Simulation summary

With PBEsol+D3, we obtain for HgHF [P4/nmm] a volume per atom of 11.8 A^3/atom.

With r2SCAN meta-GGA, we obtain for Cd4MgHgSe4Te2 [Pmm2] (at 3 GPa) a volume per atom of 28.9 A^3/atom.

Calculations on intermetallic ZrPdAuTl [F-43m] with PET-OMat-S (machine-learned potential) yield an elastic stiffness coefficient c11 of 103.2 GPa, an elastic stiffness coefficient c12 of 113.4 GPa and an elastic stiffness coefficient c44 of 41.63 GPa.

Calculations on tantalum molybdenum carbide (Ta2Mo4C3) [Cm] with PET-OMat-S (machine-learned potential) yield a B0 of 249 GPa.

Calculations on Ca2HgO2I2 [C2/m] (at the lattice parameters of Ca2HgO2Br2) with GGA-PBEsol yield a hole effective mass mh* harmonically averaged over directions of 0.482 mₑ.

With RS-DDH, we obtain for zinc-blende beryllium sulfide ((001) in-plane biaxial strain of -2%) a calculated VBM–CBM gap of 4.13 eV. Experiment gives unstrained BeS (F-43m) a band gap of 5.5 eV.

With MACE-MPA-0 (machine-learned potential), we obtain for ordered Hg0.5Zn0.5S0.25Te0.75 [Pmmm] (remark: without LO-TO splitting) an ω_max(Γ) of 179 cm-1.

With evGW0@r²SCAN, we obtain for tin mercury selenide (SnHgSe2) [I-42d] a calculated VBM–CBM gap of 0.92 eV.